DFT results

formula & space group & system & theory & result & observed \\
\hline
A15 IrTi3 & Pm-3n, no. 223 & +1% uniaxial strain along [001] & BLYP & DOS within ~0.2 eV of E_F 1.444 states/eV per atom & - \\
Zn2SnPbTe4 & C2/m, no. 12 & - & PBEsol & volume 26.9 Å3/atom & - \\
Rb2I3BrF2 & I4mm, no. 107 & - & r2SCAN+D3(BJ) & hole effective mass (harmonic mean over directions) 1.232 m0 & - \\
CSe & Pnma & at 0.5 GPa & r2SCAN+D3(BJ) & volume 25.0 Å3/atom & - \\
MoTi3N4 & R-3m, no. 166 & - & LDA & DOS within ~0.2 eV of E_F 0.483 states/eV per atom & - \\
Ni3PtFe2Mn2 & C2/m, no. 12 & - & HSE06 & calculated E_gap 0.00 eV & - \\
CrLiCs2H6 & P-3m1, no. 164 & on the lattice of Rb2LiCrH6 & WC & largest local magnetic moment (spin contribution) 2.661 μ_B; magnetocrystalline anisotropy K per atom (K > 0 for an easy axis) -0.004 meV/atom; MAE density (easy axis if positive) -0.044 MJ/m³; orbital magnetic moment of the most magnetic element -0.034 μ_B & - \\
Cu2ScLuO2Se2 & P4mm, no. 99 & at 5 GPa & LC-ωPBE & calculated direct band gap 7.348 eV & - \\
C38-type AlMnGe & - & -0.5% uniaxial strain along [100] & optB88-vdW & DOS within ~0.2 eV of E_F 0.544 states/eV per atom; spin polarization around the Fermi energy -52.50 %; largest local magnetic moment (spin contribution) 1.744 μ_B & unstrained AlMnGe (Cu2Sb type, P4/nmm): ordered moment = 1.7 μB (for Mn, M(I) site) \\
Fe5SbAs3 & Imm2, no. 44 & +2.25% shear strain between [001] and [100] & PBEsol+DMFT & largest paramagnetic-state d-shell local moment at long times 1.417 μ_B; highest instantaneous on-site magnetic moment of the d electrons 2.134 μ_B; effective mass enhancement 2.478 & - \\
rock-salt CdO & - & +2% biaxial strain in the (001) plane & LDA & DOS within ~0.2 eV of E_F 0.192 states/eV per atom; avg. Fermi velocity v_F 2.325 10⁵ m/s & - \\
NbC & P-6m2, no. 187 & +0.8% uniaxial strain along [0001] & r2SCAN & DOS within ~0.2 eV of E_F 0.797 states/eV per atom; avg. Fermi velocity v_F 3.704 10⁵ m/s; E(ε) − E(0) 1.278 meV/atom; uniaxial stress (tension positive) 4.887 GPa & - \\